LiNbO3-type ZnTiO3 [R3c] by vdW-DF3-opt2 => magnetic moment per atom 0.00 Bohr magnetons per atom